First-principles data

1. sodium lithium molybdenum fluoride (NaLi2MoF6) [R-3, #148]: MACE-MPA-0 (machine-learned potential) lowest optical phonon frequency at Γ (imaginary shown as negative) 108.3 cm⁻¹